DFT results

[r²SCAN] Pd8Sn2As (P4/mmm): intensity reflection coefficient at 450 nm = 59 %, intensity reflection coefficient at 550 nm = 64 %, intensity reflection coefficient at 633 nm = 65 %, intensity reflection coefficient at 650 nm = 65 %
[r²SCAN] TaPd4Pt (C2/m): intensity reflection coefficient at 450 nm = 60 %, intensity reflection coefficient at 550 nm = 58 %, intensity reflection coefficient at 633 nm = 57 %, intensity reflection coefficient at 650 nm = 57 %
[r²SCAN] Sr4Pd3Pt (Pmm2): intensity reflection coefficient at 450 nm = 44 %, intensity reflection coefficient at 550 nm = 42 %, intensity reflection coefficient at 633 nm = 44 %, intensity reflection coefficient at 650 nm = 46 %
[r²SCAN] Au4InBiSb2 (I4/mmm): intensity reflection coefficient at 450 nm = 83 %, intensity reflection coefficient at 550 nm = 80 %, intensity reflection coefficient at 633 nm = 80 %, intensity reflection coefficient at 650 nm = 80 %
[r²SCAN] Sc2AgIn3 (Pmm2): intensity reflection coefficient at 450 nm = 46 %, intensity reflection coefficient at 550 nm = 52 %, intensity reflection coefficient at 633 nm = 53 %, intensity reflection coefficient at 650 nm = 53 %
[r²SCAN] ZrRhIn2 (Cmcm): intensity reflection coefficient at 450 nm = 50 %, intensity reflection coefficient at 550 nm = 59 %, intensity reflection coefficient at 633 nm = 59 %, intensity reflection coefficient at 650 nm = 60 %
[r2SCAN+U] cubic CaMn7O12: intensity reflection coefficient at 450 nm = 15 %, intensity reflection coefficient at 550 nm = 14 %, intensity reflection coefficient at 633 nm = 14 %, intensity reflection coefficient at 650 nm = 15 %
[r²SCAN] ZrNiCuAl (F-43m): intensity reflection coefficient at 450 nm = 46 %, intensity reflection coefficient at 550 nm = 39 %, intensity reflection coefficient at 633 nm = 45 %, intensity reflection coefficient at 650 nm = 46 %
[r²SCAN] Cu2PdGeS4 (I-42m): intensity reflection coefficient at 450 nm = 21 %, intensity reflection coefficient at 550 nm = 21 %, intensity reflection coefficient at 633 nm = 16 %, intensity reflection coefficient at 650 nm = 14 %
[r²SCAN] Ra2CaReO6 (Fm-3m): intensity reflection coefficient at 450 nm = 17 %, intensity reflection coefficient at 550 nm = 14 %, intensity reflection coefficient at 633 nm = 12 %, intensity reflection coefficient at 650 nm = 12 %
[r2SCAN+rVV10] InSn2Te3 (Immm): intensity reflection coefficient at 450 nm = 63 %, intensity reflection coefficient at 550 nm = 70 %, intensity reflection coefficient at 633 nm = 67 %, intensity reflection coefficient at 650 nm = 66 %
[r²SCAN] ordered V3Ga0.5Al0.5 (Pm-3): intensity reflection coefficient at 450 nm = 56 %, intensity reflection coefficient at 550 nm = 58 %, intensity reflection coefficient at 633 nm = 56 %, intensity reflection coefficient at 650 nm = 56 %
[r²SCAN] Hf2AlSn3 (Amm2): intensity reflection coefficient at 450 nm = 54 %, intensity reflection coefficient at 550 nm = 52 %, intensity reflection coefficient at 633 nm = 53 %, intensity reflection coefficient at 650 nm = 53 %
[r²SCAN] Tm5In3 (P63/mcm): intensity reflection coefficient at 450 nm = 44 %, intensity reflection coefficient at 550 nm = 59 %, intensity reflection coefficient at 633 nm = 55 %, intensity reflection coefficient at 650 nm = 55 %
[r²SCAN] Ba2AgGa (P4/mmm): intensity reflection coefficient at 450 nm = 53 %, intensity reflection coefficient at 550 nm = 40 %, intensity reflection coefficient at 633 nm = 49 %, intensity reflection coefficient at 650 nm = 52 %
[r²SCAN] BaScF6 (R-3m): intensity reflection coefficient at 450 nm = 3 %, intensity reflection coefficient at 550 nm = 2 %, intensity reflection coefficient at 633 nm = 2 %, intensity reflection coefficient at 650 nm = 2 %
[r2SCAN+rVV10] SrAg2AlSe4 (I222): intensity reflection coefficient at 450 nm = 24 %, intensity reflection coefficient at 550 nm = 18 %, intensity reflection coefficient at 633 nm = 16 %, intensity reflection coefficient at 650 nm = 16 %
[r²SCAN] HfMoAl (Amm2): intensity reflection coefficient at 450 nm = 56 %, intensity reflection coefficient at 550 nm = 58 %, intensity reflection coefficient at 633 nm = 60 %, intensity reflection coefficient at 650 nm = 60 %
[r²SCAN] MnAgAuAl (F-43m): intensity reflection coefficient at 450 nm = 45 %, intensity reflection coefficient at 550 nm = 34 %, intensity reflection coefficient at 633 nm = 65 %, intensity reflection coefficient at 650 nm = 69 %
[r²SCAN] Ba2Pt6SnSi (C2/m): intensity reflection coefficient at 450 nm = 53 %, intensity reflection coefficient at 550 nm = 53 %, intensity reflection coefficient at 633 nm = 54 %, intensity reflection coefficient at 650 nm = 54 %
[r²SCAN] ZrNiRhGa (I-4m2): intensity reflection coefficient at 450 nm = 52 %, intensity reflection coefficient at 550 nm = 57 %, intensity reflection coefficient at 633 nm = 54 %, intensity reflection coefficient at 650 nm = 53 %
[r²SCAN] Y2Zn5Al (Cmcm): intensity reflection coefficient at 450 nm = 46 %, intensity reflection coefficient at 550 nm = 51 %, intensity reflection coefficient at 633 nm = 56 %, intensity reflection coefficient at 650 nm = 58 %
[r2SCAN+rVV10] SrFeC (P4/nmm): intensity reflection coefficient at 450 nm = 32 %, intensity reflection coefficient at 550 nm = 44 %, intensity reflection coefficient at 633 nm = 50 %, intensity reflection coefficient at 650 nm = 49 %
[r²SCAN] Hf2NiAu3Al2 (P3m1): intensity reflection coefficient at 450 nm = 46 %, intensity reflection coefficient at 550 nm = 46 %, intensity reflection coefficient at 633 nm = 44 %, intensity reflection coefficient at 650 nm = 44 %
[r²SCAN] Ag6Zn5Al (Cmmm): intensity reflection coefficient at 450 nm = 61 %, intensity reflection coefficient at 550 nm = 58 %, intensity reflection coefficient at 633 nm = 57 %, intensity reflection coefficient at 650 nm = 60 %
[r²SCAN] La2PdPt (R-3m): intensity reflection coefficient at 450 nm = 37 %, intensity reflection coefficient at 550 nm = 52 %, intensity reflection coefficient at 633 nm = 77 %, intensity reflection coefficient at 650 nm = 76 %
[r²SCAN] SrMg8Ga4 (I4/mmm): intensity reflection coefficient at 450 nm = 75 %, intensity reflection coefficient at 550 nm = 74 %, intensity reflection coefficient at 633 nm = 76 %, intensity reflection coefficient at 650 nm = 76 %
[r²SCAN] Ti2IrPdCu2In2 (P-4m2): intensity reflection coefficient at 450 nm = 43 %, intensity reflection coefficient at 550 nm = 47 %, intensity reflection coefficient at 633 nm = 52 %, intensity reflection coefficient at 650 nm = 53 %
[r²SCAN] CaPd6Au5 (Immm): intensity reflection coefficient at 450 nm = 52 %, intensity reflection coefficient at 550 nm = 54 %, intensity reflection coefficient at 633 nm = 57 %, intensity reflection coefficient at 650 nm = 58 %
[r²SCAN] LaRu2Ge2 (I4/mmm): intensity reflection coefficient at 450 nm = 42 %, intensity reflection coefficient at 550 nm = 44 %, intensity reflection coefficient at 633 nm = 49 %, intensity reflection coefficient at 650 nm = 49 %
[r²SCAN] Pd6GaAl2 (P42/mnm): intensity reflection coefficient at 450 nm = 51 %, intensity reflection coefficient at 550 nm = 55 %, intensity reflection coefficient at 633 nm = 60 %, intensity reflection coefficient at 650 nm = 62 %
[r²SCAN] Zr3Ni2AuAl3 (P-62m): intensity reflection coefficient at 450 nm = 54 %, intensity reflection coefficient at 550 nm = 57 %, intensity reflection coefficient at 633 nm = 54 %, intensity reflection coefficient at 650 nm = 55 %